formula, case, functional, remark, "Ir 4f7/2 binding energy (referenced to the Fermi level, calibrated to one measured line) [eV]", Ir 4f7/2 binding energy shift relative to the substrate peak [eV]
"Ir(111), with a quarter layer of O in fcc hollows (2×2)", "surface Ir atom (bonded to H and 9 Ir; 1.2 Å below the adsorbate-free surface's top heavy atom) beside intact adsorbed SiMe4, coverage 0.98 per nm²", PBEsol ΔSCF on r2SCAN+rVV10 geometries, "its lab check passed, but had no case like this", 60.34, -0.47